Compound; Symmetry; Method; Remark; Calculated band gap [eV]
TlYIn2O6; R3; HSE06 hybrid DFT; -; 2.60
Al2TiBr8; C2/c, no. 15; r²SCAN+U+rVV10; -; 2.36
Mg6RhPd5; Cmmm, no. 65; r2SCAN meta-GGA; -; 0.00
Fr2CuAsBr6; Fm-3m; HSE06 hybrid DFT; -; 1.02
C22H28Ag2N4O10S2; P-1, no. 2; HSE06 hybrid DFT; -; 3.21
AuHg3Br; R-3m, no. 166; r²SCAN+rVV10; -; 0.00
SmMg2H7; P4_12_12, no. 92; GW (G₀W₀@r²SCAN); 4f levels left out; 4.12
trisodium phosphide (Na3P); P6_3cm, no. 185; HSE06 hybrid DFT; -; 1.07